Ta(cyclo[CCHCHCHCH])(CO)4 adsorbed on N-terminated ε-TaN(10-11) by rev-vdW-DF2 (remark: an adsorbate's ring lies on the surface, and has nearly left its metal; some starts fell apart, so it may be short-lived) => shortest adsorbate-to-substrate Ta–N bond distance 2.05 Å, shortest Ta_ads–Ta_surf distance 3.01 Å, shortest adsorbate-to-substrate C–Ta bond distance 2.15 Å, shortest adsorbate-to-substrate O–Ta bond distance 2.13 Å, maximum Ta-C bond length within the adsorbate 2.54 Å, longest C-C bond length in the adsorbate 1.45 Å